Calculated properties

AgAu (Imma) | r2SCAN | formation energy -0.08 eV/atom; vs expt.: Ag0.5Au0.5 (alloy, Fm-3m): formation enthalpy = -0.95 kcal/mol (solid solution)
Ni2SnS4 (Fd-3m) | PET-OMat-S (machine-learned potential) | formation energy -0.28 eV/atom
Zn2HgS3 (Cmc21) | r2SCAN+D3(BJ)-ATM+SOC | formation energy -0.78 eV/atom
BaMgGe (P213) | LDA (remark: doubtful: it includes the strain energy of another functional's geometry) | formation energy -0.49 eV/atom
KNaTl2Cl8 (I-4) | PBEsol | formation energy -1.13 eV/atom
KNa2P (Pmmn) | r2SCAN | formation energy -0.41 eV/atom
Cu2CdSiS4 (I-42m) | r2SCAN+SOC | formation energy -0.66 eV/atom
Cs4ZnAs2 (R-3m) | HSE06 | formation energy -0.50 eV/atom